Formula	Space group	Case	Method	Remark	Result
SnLiRbBr5Cl	P1	-	SevenNet-l3i5+D3(BJ) (machine-learned potential)	-	polycrystalline transverse sound velocity 1.176 km s⁻¹; elastic Debye temperature θ_D 122.2 K
SrGeSe3	C2/m	(001) surface, 14.1 Å film	LDA	-	conduction band minimum below the vacuum level 3.67 eV
InZn3	Cmcm	(010) slab, 12.6 Å thick film	GGA-PBEsol	-	DOS within ~0.2 eV of E_F 0.320 states/eV per atom
Rh14FeMo	P4/mmm	-	r²SCAN	doubtful	DOS within ~0.4 eV of E_F 1.105 states/eV per atom; spin polarization near E_F 1.75 %; maximum local spin moment 3.432 μB
MgAgSn	I4/mmm	neutral Mg vacancy, 30-atom cell	r²SCAN	-	avg. 1NN radial relaxation around the defect (+ outward, − inward) -0.085 angstrom; largest displacement of a host atom 0.222 angstrom
Al2Pd4Mg3	P-3m1	(10-10) slab, 11.3 Å thick film	GGA-PBEsol	-	surface energy 1.50 J m-2
Ta4W	-	(100) film, about 7 Å thick ({210} on the underlying cubic axes), with V for the outermost Ta	HISS	-	computed energy band gap 0.00 eV
BiAlSe	P2_1/m	sheet, 1L	HSE06+D3	-	computed energy band gap 1.67 eV
Mn4MoV	F-43m	neutral vanadium vacancy, vs. pure elements, 24 atoms/cell	GGA-PBEsol	-	formation enthalpy 3.60 eV
Zn4RbP3	R-3m	Si at the P position (4-fold site), site fraction 1/12	HSE	-	computed HOMO-LUMO gap 0.000 eV
NiTiBaP2	I-4m2	Al at the Ni position, site fraction 1/5	r²SCAN	-	maximum local spin moment 0.160 μB
La2YSb2	P4/mbm	-	r²SCAN	-	formation energy -1.23 eV/atom
MgMnSn	P4/nmm	In substituting for Sn, 1 in 8	r²SCAN	-	DOS within ~0.4 eV of E_F 0.435 states/eV per atom; spin polarization near E_F -26.22 %; net spin magnetization integrated over the cell 31.04 μB; maximum local spin moment 4.081 μB
InAg	P6/mmm	Li at the Ag position, site fraction 1/18	GGA-PBEsol	-	substitution energy E_sub -0.56 eV
Mg3RhPt2	P-3m1	(10-10) surface, 7.6 Å film	r²SCAN+SOC	-	DOS within ~0.2 eV of E_F 0.444 states/eV per atom
CuFrO2	Cmcm	-	GGA-PBEsol	-	bulk modulus B 33 GPa
PtNbSi	Pnma	Cu at the Pt position, site fraction 1/8	HSE	doubtful: it includes the strain energy of another functional's geometry	substitution energy E_sub 1.28 eV
CoTaTe2	P2_1/c	-	LDA	-	DOS within ~0.4 eV of E_F 0.724 states/eV per atom
Ca3BPO3	P6_3/mmc	-	DSH	-	computed width of the largest electronic gap close to E_F 3.854 eV; computed HOMO-LUMO gap 3.854 eV
Bi2MnNiO6	P21/c	neutral Ni vacancy, 40-atom cell	r²SCAN	-	avg. 1NN radial relaxation around the defect (+ outward, − inward) 0.114 angstrom; largest displacement of a host atom 0.299 angstrom
Hg4BeS5	I-4	-	r²SCAN	-	formation energy -0.38 eV/atom
SnCu2LaSb	P4/nmm	-	GGA-PBEsol	-	computed energy band gap 0.00 eV
Mo2FeKO8	P-3m1	neutral native K interstitial, vs. pure elements, 36 atoms/cell	r²SCAN+rVV10	-	formation enthalpy -2.59 eV
Ga6P4AsSb	Pm	neutral Sb antisite on the Ga site (site 1 of 6), 24-atom supercell	r²SCAN	-	avg. 1NN radial relaxation around the defect (+ outward, − inward) 0.197 angstrom; largest displacement of a host atom 0.293 angstrom